Calculated properties

* Al₃CuNi₃Pt in P4mm, tetragonal, Pd_{Pt}, 1 out of 4: GGA-PBEsol density of states within about 0.4 eV of the Fermi level 0.426 states/eV per atom
* RuMgO₄ in Pnc2, orthorhombic, V_{Mg}⁰, 24-site supercell: TM density of states within about 0.4 eV of the Fermi level 0.429 states/eV per atom
* SnCoFeTi in F4̄3m, cubic, (1 1 0) slab, d_slab = 4.2 Å: DFT-LDA work function 4.50 eV
* Al₅CuNi₄ in P4/mmm, tetragonal: MACE-MPA-0 (machine-learned potential) elastic constant C44 108.4 GPa, Poisson's ratio (Hill average) 0.329, longitudinal speed of sound in a polycrystal 6.454 km/s, transverse speed of sound in a polycrystal 3.262 km/s, elastic Debye temperature 473.1 K
* Al₅W in P6₃22, hexagonal, Ba_{W}, 1 out of 8: vdW-DF3-opt2 density of states within about 0.4 eV of the Fermi level 0.337 states/eV per atom
* PtBa₆S₅ in C2/m, monoclinic, P_{S} (site 3 of 3), 1 out of 15: r²SCAN+rVV10 (remark: doubtful: it includes the strain energy of another functional's geometry) substitution energy 3.56 eV
* Ga₃PdSc₄ in Pmm2, orthorhombic, V_{Sc}⁰ (next to 3 Ga and 4 Pd), 32-atom cell, chemical potentials of the pure elements: MACE-MPA-0 (machine-learned potential) formation energy 2.81 eV
* ordered Ga₀.₅Al₀.₅Se₀.₈₇₅S₀.₁₂₅ in P3m1, trigonal, V_{Ga}⁰ (site 1 of 4), 48-site supercell: r²SCAN+D3(BJ)-ATM (remark: doubtful: the moment doesn't fit the electron count, so bands are partly filled on this k-mesh) theoretical widest gap near the Fermi level 0.840 eV, theoretical gap between filled and empty levels 0.000 eV
* MoTiSi in Pnma, orthorhombic, (0 0 1) slab, d_slab = 16.1 Å: PBEsol+DMFT largest lasting moment of a d shell in the paramagnet 0.169 μB, largest instantaneous moment of a d shell 1.775 μB, mass enhancement of the quasiparticles 1.138
* Rb₃O₄F in I4/mmm, tetragonal, (1 0 0) slab, d_slab = 6.1 Å: HSEsol work function 4.14 eV
* ordered Mg₀.₂Hg₀.₈Se₀.₁S₀.₇Te₀.₂ in C2, monoclinic: HSE06 hybrid DFT theoretical band gap 0.34 eV
* LiMnPO5 in P-1, neutral O vacancy (site 4 of 5), 32-atom cell: r2SCAN meta-GGA theoretical widest gap near the Fermi level 0.974 eV, theoretical gap between filled and empty levels 0.974 eV